Calculations on Br on Te's site in BiSbTe3 (P2/m) (an ordered alloy, on the 1e site with 2 Sb + 4 Bi neighbours at a mean 3.23 Å) with r2SCAN+rVV10 with HSE06 band edges (remark: a further charge may be stable; this method missed its lab check) yield a highest stable charge of 1 e and a lowest stable charge of 0.00 e. Calculations on Re on In's site in InAl3P4 (P-43m) (an ordered alloy) with DFT-HSE06 (remark: a charge may not be stable) yield a highest stable charge of 2 e.